First-principles data

Within transition-state theory on r2SCAN+rVV10, an isolated Na atom on bare Si(100) with tilted surface dimers in p(2×2) order (remark: this method missed its lab check on barriers; probably depends on the cell's size; the prefactor is assumed, and may be tenfold off; only a scale, as the barrier is under 3 kT) is found to have a hopping rate per path in the easiest direction at 400 °C of 9.9e+10 s⁻¹.